Computed values

KRb₂InCl₆ [R3̄, rhombohedral] (lattice fixed to that of Cs₂KInCl₆) was studied in r2SCAN+D3(BJ), where its computed band-gap energy equals 4.3 eV. Mn₂Ni₃Cu [P4/mmm, tetragonal] was studied in PBEsol+DMFT, where its largest paramagnetic-state d-shell local moment at long times equals 2.842 μ_B and its largest instantaneous d-shell magnetic moment equals 3.192 μ_B. Within GGA-PBEsol, TiPt₂ [Immm, orthorhombic] (remark: without LO-TO splitting) is found to have an ω_max(Γ) of 228 cm⁻¹. Na₂CuAsS₄ [I4̄2m, tetragonal] was studied in r²SCAN, where its frequency of the lowest Γ-point optical mode (negative values denote imaginary frequencies) equals 74.92 cm⁻¹.